Calculated properties

Q: What does r2SCAN+rVV10 give for orthorhombic NbWNi6 (space group Pmm2) (partner: Ru(0001), face: (1 0 0))?
A: The interfacial adhesion work W_adh with Ru(0001) at the r²SCAN+rVV10 level is 5.28 J m⁻².